Computed values

We ran transition-state theory on ωB97M-V//r²SCAN+rVV10 on the reaction O-H* + HfCp(NMe2)3 → O-Hf(C5H5)(NMe2)2* + HNMe2 (HfCp(NMe2)3 = (cyclopentadienyl)tris(dimethylamido)hafnium) at a full inhibitor layer of 1-hexyne (bound by BuCCH + OH* → C6H9* + H2O; 5.0 per nm²), less one molecule per cell, on a-HfO2 with an OH site density of 6.7 sites/nm² (A = 1.19 nm², P = 10 Pa) (remark: not checked against measurements; from a constrained structure, not a true saddle; one patch of a glass that a learned potential made; with estimated vibrations) and found that its Arrhenius activation energy of the reaction from the adsorbed state at 250 °C is 3.23 eV, its log10 of the forward rate constant from the adsorbed state (s⁻¹) at 250 °C is -23.0 and its log10 of the reaction probability at 250 °C is -33.0.
We ran transition-state theory on optB88-vdW//r²SCAN+rVV10 on the reaction [C2H5O]* + MoF6 → F* + [C2H5O]MoF5* at a full inhibitor layer of ethanol (bound by EtOH → C2H5O* + ½ H2; 6.7 per nm²), less one molecule per cell, on bare W(110) surface (A = 1.48 nm², P = 10 Pa) (remark: not checked against measurements; each molecule is taken to wait as the bound ion; from a constrained structure, not a true saddle; other bonds change too; the adsorbed precursor is ionized, so this holds only at about one per cell; the reference layer relaxed to a lower form; the top is only an upper limit; the top may be a constrained point on the way into the layer; with estimated vibrations) and found that its Arrhenius activation energy of the reaction from the adsorbed state at 400 °C is 1.08 eV and its log10 of the forward rate constant from the adsorbed state (s⁻¹) at 400 °C is 4.2.
When the reaction Cl* + HfCp(NMe2)3 → NMe2* + Hf(C5H5)Cl(NMe2)2 (HfCp(NMe2)3 = (cyclopentadienyl)tris(dimethylamido)hafnium) on Si(100)-(2×1), with one Cl on each dimer atom (1.18 nm² cell, gas at 10 Pa) is calculated with transition-state theory on HSE06-D3(BJ)//r²SCAN+rVV10 (remark: r2SCAN+rVV10 missed its lab check on sticking probabilities; a lower path may exist; an electron probably moves on adsorption), the Arrhenius activation energy of the reaction from the adsorbed state at 250 °C is 1.36 eV and the log10 of the forward rate constant from the adsorbed state (s⁻¹) at 250 °C is -2.2.
We ran transition-state theory on r²SCAN+rVV10 on the reaction Si(OH)(OtBu)3 → C12H27O4Si* + H* (by O-H scission; Si(OH)(OtBu)3 = tris(tert-butoxy)(hydroxy)silane) at a full inhibitor layer of butanethiol (bound by BuSH → C4H9S* + ½ H2; 5.7 per nm²), less one molecule per cell, on bare Ru(0001) surface (A = 1.57 nm², P = 10 Pa) (remark: not checked against measurements; a structure isn't fully relaxed; a surface atom is drawn up, over an unknown barrier; from a constrained structure, not a true saddle; the inhibitors move aside, over an unknown barrier; with estimated vibrations) and found that its Arrhenius activation energy of the reaction from the adsorbed state at 250 °C is 5.97 eV, its log10 of the forward prefactor in s⁻¹ at 250 °C, with the adsorbed state as the initial state is 13.5, its log10 of the forward rate constant from the adsorbed state (s⁻¹) at 250 °C is -44.1 and its log10 of the reaction probability at 250 °C is -57.8.
When the reaction Ru(tmm)(CO)3 → C7H5O3Ru* + H* (by C-H scission, on the surface's metal atoms; Ru(tmm)(CO)3 = tricarbonyl(trimethylenemethane)ruthenium) on Mo(110)-(2×1)-O (0.5 ML, threefold hollow sites) (A = 1.12 nm², P = 10 Pa) is calculated with transition-state theory on optB88-vdW//r²SCAN+rVV10 (remark: r2SCAN+rVV10 missed its lab check on sticking probabilities; a lower, reacted state exists; the saddle may be that of another motion), the Arrhenius activation energy of the reaction from the adsorbed state at 250 °C is 0.81 eV, the log10 of the forward rate constant from the adsorbed state (s⁻¹) at 250 °C is 6.4, the common logarithm of the rate coefficient for the reverse process (per second) at 250 °C is 4.0 and the log10 of the reaction probability at 250 °C is -6.1.
We ran transition-state theory on rev-vdW-DF2//r²SCAN+rVV10 on the reaction O-H* + RuCp2 → O-Ru(C5H5)* + CpH (RuCp2 = bis(cyclopentadienyl)ruthenium) on hydroxylated w-ZnO(0001) with 5.6 bridging OH nm⁻² (A = 1.08 nm², P = 10 Pa) (remark: this method missed its lab check on sticking probabilities; the polar slab has an unscreened field) and found that its Arrhenius activation energy of the reaction from the adsorbed state at 250 °C is 1.64 eV, its log10 of the forward rate constant from the adsorbed state (s⁻¹) at 250 °C is -4.3, its common logarithm of the rate coefficient for the reverse process (per second) at 250 °C is 9.2 and its log10 of the reaction probability at 250 °C is -15.9.
We ran transition-state theory on rev-vdW-DF2//r²SCAN+rVV10 on the reaction C5H4N* + H2O → pyridine + OH* at a full inhibitor layer of pyridine (bound by pyridine → C5H4N* + ½ H2; 4.2 per nm²) on bare Pt(111) surface (A = 1.67 nm², P = 10 Pa) (remark: r2SCAN+rVV10 missed its lab check on layers' densities and losses) and found that its Arrhenius activation energy of the reaction from the adsorbed state at 250 °C is 1.51 eV, its log10 of the forward rate constant from the adsorbed state (s⁻¹) at 250 °C is -3.7, its common logarithm of the rate coefficient for the reverse process (per second) at 250 °C is 9.1 and its log10 of the reaction probability at 250 °C is -16.9.
When the reaction Ge-H* + Ru(dmbd)(CO)3 → Ge-Ru(CO)3(dmbd·H)* (Ru(dmbd)(CO)3 = tricarbonyl(2,3-dimethylbutadiene)ruthenium) on Si0.5Ge0.5(100)-(2×1), with one H on each dimer atom (1.22 nm² cell, gas at 10 Pa) is calculated with transition-state theory on ωB97M-V//r²SCAN+rVV10 (remark: r2SCAN+rVV10 missed its lab check on sticking probabilities; one random arrangement of the alloy; the saddle may be that of another motion), the Arrhenius activation energy of the reaction from the adsorbed state at 250 °C is 1.51 eV, the log10 of the forward rate constant from the adsorbed state (s⁻¹) at 250 °C is -2.2, the common logarithm of the rate coefficient for the reverse process (per second) at 250 °C is -0.7 and the log10 of the forward turnover frequency in s⁻¹ at 250 °C, neglecting the reverse reaction is -10.2.
We ran transition-state theory on r²SCAN+rVV10 on the reaction Ru(cymene)* + H2 → RuH(cymene)* + H* (with that H on an atom that held the fragment) on amorphous MoO3 with 4.1 OH per nm² (a model of molybdenum's native oxide), carrying the product of Ru(cymene)(chd) → Ru(cymene)* + chd (A = 1.46 nm², P = 10 Pa) (remark: not checked against measurements; a lower path may exist; from a constrained structure, not a true saddle; includes a rearrangement of the surface; one patch of a glass that a learned potential made; the precursor's own reaction is doubtful; with estimated vibrations) and found that its Arrhenius activation energy of the reaction from the adsorbed state at 250 °C is 0.31 eV, its log10 of the forward prefactor in s⁻¹ at 250 °C, with the adsorbed state as the initial state is 14.2, its log10 of the forward rate constant from the adsorbed state (s⁻¹) at 250 °C is 11.2 and its log10 of the forward turnover frequency in s⁻¹ at 250 °C, neglecting the reverse reaction is 2.2.
We ran transition-state theory on ωB97M-V//r²SCAN+rVV10 on the reaction O-H* + TiCl4 → O-TiCl3* + HCl at a full inhibitor layer of acetylacetone (enol) (bound by Hacac + OH* → C5H7O2* + H2O; 2.0 per nm²) on a-TiO2 with an OH site density of 4.1 sites/nm² (A = 1.46 nm², P = 10 Pa) (remark: not checked against measurements; from a constrained structure, not a true saddle; one patch of a glass that a learned potential made; the products lie above the transition state; with estimated vibrations) and found that its Arrhenius activation energy of the reaction from the adsorbed state at 250 °C is 0.54 eV, its log10 of the forward rate constant from the adsorbed state (s⁻¹) at 250 °C is 7.9 and its log10 of the reaction probability at 250 °C is 0.0.
When the reaction O-H* + WCl5 → O-WCl4* + HCl on TiN(111), with a full layer of O in the places of the next N, and H on one O in three (0.93 nm² cell, gas at 10 Pa) is calculated with transition-state theory on r²SCAN+rVV10 (remark: this method missed its lab check on sticking probabilities; a lower path may exist; crowded by its periodic images; includes a surface proton's move; other bonds change too; the adsorbed molecule is an ion), the Arrhenius activation energy of the reaction from the adsorbed state at 250 °C is 1.08 eV, the log10 of the forward prefactor in s⁻¹ at 250 °C, with the adsorbed state as the initial state is 13.6 and the log10 of the forward rate constant from the adsorbed state (s⁻¹) at 250 °C is 3.2.
When the reaction [C6H6N]* + MoO2Cl2 → Cl* + [C6H6N]MoO2Cl at a full inhibitor layer of aniline (bound by aniline + OH* → C6H6N* + H2O; 3.3 per nm²) on hydroxylated hexagonal La2O3(0001), with 10.0 OH per nm² (1.20 nm² cell, gas at 10 Pa) is calculated with transition-state theory on r²SCAN+rVV10 (remark: not checked against measurements; from a constrained structure, not a true saddle; the constraint may raise the top; the slab has a lower form; the surface has many forms, and lower ones may exist; with estimated vibrations), the Arrhenius activation energy of the reaction from the adsorbed state at 400 °C is 0.45 eV, the log10 of the forward prefactor in s⁻¹ at 400 °C, with the adsorbed state as the initial state is 11.3, the log10 of the forward rate constant from the adsorbed state (s⁻¹) at 400 °C is 7.9 and the log10 of the reaction probability at 400 °C is -3.6.
We ran transition-state theory on optB88-vdW//r²SCAN+rVV10 on the reaction MoCl5 → MoCl4* + Cl* on bare β-Mo2N(001) (A = 1.44 nm², P = 10 Pa) (remark: r2SCAN+rVV10 missed its lab check on sticking probabilities; its electronic state is in doubt; r2SCAN+rVV10's magnetism here may be an artefact; the slab has a lower form) and found that its Arrhenius activation energy of the reaction from the adsorbed state at 250 °C is 0.29 eV, its log10 of the forward rate constant from the adsorbed state (s⁻¹) at 250 °C is 10.1, its common logarithm of the rate coefficient for the reverse process (per second) at 250 °C is 5.5 and its log10 of the reaction probability at 250 °C is 0.0.
We ran transition-state theory on ωB97M-V//r²SCAN+rVV10 on the reaction O-H* + InCp → O-In* + CpH (InCp = (cyclopentadienyl)indium) at a full inhibitor layer of (dimethylamino)trimethylsilane (bound by SiMe3(NMe2) + H* → SiC3H9* + C2H7N; 2.7 per nm²), less one molecule per cell, on a-Al2O3 with an OH site density of 7.2 sites/nm² (A = 1.11 nm², P = 10 Pa) (remark: not checked against measurements; one patch of a glass that a learned potential made; the slab has a lower form; with estimated vibrations) and found that its Arrhenius activation energy of the reaction from the adsorbed state at 250 °C is 0.91 eV, its log10 of the forward rate constant from the adsorbed state (s⁻¹) at 250 °C is 3.6, its common logarithm of the rate coefficient for the reverse process (per second) at 250 °C is 0.7, its Arrhenius activation energy for desorption of the gaseous product at 250 °C is 0.56 eV, its log10 of the rate coefficient for desorption of the gaseous product in s⁻¹ at 250 °C is 10.9 and its log10 of the reaction probability at 250 °C is -4.0.
When the reaction [C4H10O2Si]H* + Ru(EtCp)2 → [C4H10O2Si]Ru(EtCp)* + EtCpH (Ru(EtCp)2 = bis(ethylcyclopentadienyl)ruthenium) at a full inhibitor layer of butyltrihydroxysilane (bound by Si(nBu)(OH)3 + H* → SiC4H11O2* + H2O; 2.8 per nm²), less one molecule per cell, on a-SiO2 with an OH site density of 4.1 sites/nm² (A = 1.45 nm², P = 10 Pa) is calculated with transition-state theory on rev-vdW-DF2//r²SCAN+rVV10 (remark: not checked against measurements; an unconfirmed saddle; one patch of a glass that a learned potential made; the slab has a lower form; with estimated vibrations), the Arrhenius activation energy of the reaction from the adsorbed state at 250 °C is 2.08 eV, the common logarithm of the rate coefficient for the reverse process (per second) at 250 °C is 3.8 and the log10 of the reaction probability at 250 °C is -19.0.
We ran transition-state theory on rev-vdW-DF2//r²SCAN+rVV10 on the reaction RuO4 → RuO4* (between the inhibitors) at a full inhibitor layer of butyltrihydroxysilane (bound by Si(nBu)(OH)3 → SiC4H11O3* + ½ H2; 5.4 per nm²), less one molecule per cell, on bare Cu(111) surface (A = 1.48 nm², P = 10 Pa) (remark: not checked against measurements; from a constrained structure, not a true saddle; the inhibitors move aside, over an unknown barrier; the reference layer relaxed to a lower form; the top may be a constrained point on the way into the layer; with estimated vibrations) and found that its Arrhenius activation energy of the reaction from the adsorbed state at 250 °C is 0.85 eV, its log10 of the forward rate constant from the adsorbed state (s⁻¹) at 250 °C is 3.7, its common logarithm of the rate coefficient for the reverse process (per second) at 250 °C is 1.7 and its log10 of the reaction probability at 250 °C is -6.8.